Computed values

FeMn2Pb2O8 [No. 11] | PBE+U | length of lattice vector a 7.501 Å | unit-cell parameter b 6.390 Å | c-axis lattice parameter 9.093 Å | lattice angle β of the conventional cell 113.8 degrees